1. Hf3FeCo2Pt6 (C2/m, #12): r2SCAN+rVV10 theoretical bandgap energy 0.00 eV
2. TiGe (P4/mmm, #123): DFT (LDA) density of states within about 0.2 eV of the Fermi energy 0.818 states/eV per atom
3. SrYCd4 (I-4m2, #119), on the lattice of SrYGa4: DFT-PBEsol density of states within about 0.2 eV of the Fermi energy 0.837 states/eV per atom
4. GaAl4N5 (R3m): PET-OMat-S (machine-learned potential) Hill shear modulus 120.6 GPa, Hill Young's modulus EH 297.6 GPa, elastic stiffness coefficient c11 380.8 GPa, elastic stiffness coefficient c12 105.5 GPa, elastic stiffness coefficient c13 72.33 GPa, elastic stiffness coefficient c33 414.3 GPa
5. chalcopyrite AgInSe2 (I-42d): hybrid DFT (HSE06) theoretical smallest valence-to-conduction band gap at the same k-point 0.960 eV; vs measured: band gap 1.18 eV
6. CaGa2SiP2N2 (Fmm2, #42): SevenNet-0 (machine-learned potential) Debye temperature from elastic constants 353.5 K
7. ScNaTe2 (P-421m), on the lattice of ScAgTe2: PET-OMAD-S (machine-learned potential) softest optical mode frequency at q = 0 (negative if unstable) -69.48 cm^-1
8. Cd2OS (I-42d, #122): vdW-DF2 average volume per atom 22.7 Å³/atom
9. NbMo3CN3 (P3m1, #156): OFR2 density of states within about 0.2 eV of the Fermi energy 0.324 states/eV per atom
10. GeSnO4 (Cc): DFT (r2SCAN) average volume per atom 18.7 Å³/atom
11. TiVTa2O8 (Imm2, #44): r2SCAN+rVV10 magnetization M 0.25 μB per atom
12. CaPbSSe (R3m, #160): PET-OMAD-S (machine-learned potential) (remark: without LO-TO splitting) highest Γ-point phonon frequency 211 cm^-1
13. B5N2P2As (I-4m2, #119): hybrid DFT (HSE06) cell parameter a 2.989 angstrom, cell length c 21.26 angstrom, mass density 3.827 g cm⁻³, mean nearest-neighbour distance 1.793 angstrom, shortest As nearest-neighbour distance 1.975 angstrom, maximum distance from As to its first-shell neighbors 1.975 angstrom
14. Ra2LaBiO6 (C2/m): DFT (r2SCAN) Debye temperature from elastic constants 275.3 K
15. Zn2ScAl3O8 (R-3m, #166): DFT (r2SCAN) direction-averaged hole mass mh (harmonic mean) 1.331 m_0
16. GaIn4P2As3 (Imm2, #44), +2% biaxial strain in the (001) plane: DFT (r2SCAN) average volume per atom 26.7 Å³/atom